First-principles data

[r2SCAN] Ir6ZnAl5 (Cmmm): density of states at the Fermi energy = 0.10 per eV per atom
[r2SCAN] BaMgIr (P4/nmm): D_calc = 7.73 g/cm3, formation energy with respect to competing phases = 59 meV/atom, cohesive energy E_c = 3.88 eV per atom, density of states at the Fermi energy = 0.53 per eV per atom